Computed values

Formula, Symmetry, Case, Method, Remark, Formation energy of a close antisite pair [eV]
Sn4As3, R-3m, "single As ↔ Sn site swap, charge: 0", r2SCAN+rVV10, -, 0.72
Sr2Cu2ZnO2S2, I4/mmm, "single Cu ↔ Zn site swap, charge: 0", r2SCAN meta-GGA, -, 1.73
strontium titanate, P4mm, "single Sr ↔ Ti site swap, charge: 0", r2SCAN meta-GGA, "ends as another defect, in which an exchanged atom lies far from the site that it was given", 6.16
indium niobate, P2/c, "single In ↔ Nb site swap, charge: 0", r2SCAN meta-GGA, -, 1.29
Fr2BeH4, Pnma, "single Be ↔ Fr site swap, charge: 0", r2SCAN meta-GGA, "ends as another defect, in which an exchanged atom lies far from the site that it was given", 3.62
Y5Ir2O12, C2/m, "Ir and Y on each other's sites, charge: 0", r2SCAN meta-GGA, -, 2.73
Sr3Al4O9, P-1, "single Al ↔ Sr site swap, charge: 0", r2SCAN meta-GGA, -, 3.54
Ti3ZnO, Cmcm, "single Ti ↔ Zn site swap, charge: 0", r2SCAN meta-GGA, -, 2.30
ordered BaHf0.125Ti0.875O3, I4mm, "single Hf ↔ Ti site swap, charge: 0", r2SCAN meta-GGA, -, 0.02
berlinite-type gallium phosphate, -, "single O ↔ P site swap, charge: 0", r2SCAN meta-GGA, "ends as another defect, in which an exchanged atom lies far from the site that it was given", 12.30
copper germanium telluride, Imm2, "single Cu ↔ Ge site swap, charge: 0", r2SCAN+rVV10, -, 0.96
ordered Sb2Se2.25S0.75, P-1, "single S ↔ Se site swap, charge: 0", r2SCAN+rVV10, -, -0.04